{"formula": "a regular Al-O bond near the interface of Al2O3 on GaN(0001)", "case": "1.6 Å into the amorphous Al2O3 from interface 1, the Ga face, (0001), of GaN against Al2O3, total charge 0, reaction: Al-O + H2O → Al-OH + H-O", "xc": "r2SCAN+rVV10", "remark": "one path at one site in one model; the bonds that change differ from those named; not checked against measurements", "initial-state energy relative to the isolated neutral site and gas-phase H2O [eV]": -0.16, "EFS relative to neutral site + H2O(g) [eV]": 0.36}
{"formula": "regular Hf-O bond near the interface of amorphous HfO2 on monolayer WSe2", "case": "2.4 Å into the amorphous HfO2 from interface 1, total charge 0, reaction: Hf-O + H2O → Hf-OH + H-O", "xc": "r2SCAN+rVV10", "remark": "one path at one site in one model; not checked against measurements", "initial-state energy relative to the isolated neutral site and gas-phase H2O [eV]": -0.83, "relative energy of the transition state (zero: separated neutral site and H2O gas molecule) [eV]": 0.20}